hexagonal MoP was studied in DFT (PBE), where its density of states within about 0.2 eV of the Fermi level equals 0.406 states/eV per atom and its mean Fermi velocity equals 6.007 10⁵ m/s.
Li2SbNbO6 (R-3) was studied in DFT (PBE), where its volume equals 10.8 Å³/atom.
ZrNi<sub>4</sub>As<sub>2</sub> (P4<sub>2</sub>/mnm) (-1% biaxial strain in the (001) plane) was studied in r2SCAN meta-GGA, where its calculated band gap equals 0.00 eV.
Zn2SnTe3 (P3m1) (on the lattice of Zn2GeTe3) was studied in DFT-LDA, where its calculated band gap equals 0.00 eV.